First-principles data

1. H_i in low-density a-InGaZnO4 (ρ = 5.53 g/cm³), S5 (168-atom structural model): r²SCAN + transition-state theory (remark: a learned potential made the glass; the activation energy is too high, to judge by measurements) log10 of the defect's diffusivity in cm²/s (at 100 °C, Fermi level at the conduction band minimum, with trapping at charge -1) -20.8, log10 of the defect's diffusivity in cm²/s (at 200 °C, Fermi level at the conduction band minimum, with trapping at charge -1) -16.8, log10 of the defect's diffusivity in cm²/s (at 300 °C, Fermi level at the conduction band minimum, with trapping at charge -1) -14.2, log10 of the defect's diffusivity in cm²/s (at 400 °C, Fermi level at the conduction band minimum, with trapping at charge -1) -12.3